DFT results

In3Ga2P5 [P4/mmm] | DFT (PBEsol) | E_form 0.08 eV per atom
orthorhombic MoO8Ta2 [Cmm2] | DFT (r2SCAN) | onset energy of strong light absorption (abs. coeff. 10/μm) 2.892 eV | 589 nm extinction coefficient 0.006 | refractive index at 193 nm 1.882
BaSr2S3 [C2/c] | rev-vdW-DF2 | energy per atom referenced to the Immm atomic arrangement -0.503 meV per atom
tetragonal CaCu6Si2 [P4/mmm] | DFT (PBEsol) | E_form -0.22 eV per atom
orthorhombic tridymite (silicon dioxide) [C222_1], (010) in-plane biaxial strain of +0.8% | HSE06+BSE | binding energy E_b of the lowest-energy direct exciton 1.382 eV | n(589 nm) with excitonic effects 1.531; vs experiment: unstrained SiO2 (quartz, P3121): refractive index 1.553 (at 589.3 nm, 293 K); unstrained SiO2 (α-quartz, P3121): exciton binding energy 0.6 eV (single crystal, approximate, absorption edge minus first exciton peak)
antifluorite Mg2Ge [Fm-3m], +1% uniaxial strain along [001] | hybrid DFT (HSE06) | onset energy of strong light absorption (abs. coeff. 10/μm) 2.268 eV | reflectance R at λ = 589 nm 42.45 % | refractive index at 589 nm 4.733 | 589 nm extinction coefficient 0.160 | refractive index at 193 nm 0.673 | 193 nm extinction coefficient 2.334; vs experiment: unstrained Mg2Ge (Fm-3m): refractive index 3.9 (at 550 nm, approximate value)
hexagonal CoMn2Ni [P-6m2] | MACE-MPA-0 (machine-learned potential) | E_form 0.03 eV per atom
C16H8F6O6S2 [P-1], at 1.5 GPa | DFT (PBEsol) | calculated E_g (direct) 1.841 eV
orthorhombic lutetium(III) sulfide [Pnma], uniaxial [001] strain of +1% | DFT (PBEsol) | conduction-band effective mass 0.40 m0
BAl4P4As [I-4] | GFN1-xTB (tight binding) | Voigt–Reuss–Hill shear modulus 42.27 GPa | Young's modulus (Voigt–Reuss–Hill average) 107.9 GPa | C11 126.9 GPa | C12 50.40 GPa | C13 61.27 GPa | C33 122.2 GPa
orthorhombic O4PV [Cmcm], ↑↑↓↓ | DFT (PBEsol) | magnetic moment 0.00 μB/atom
CdHgSi2P4 [I-4], on the lattice of MgHgSi2P4 | DFT (LDA) | hole eff. mass (directional harmonic avg.) 0.239 m0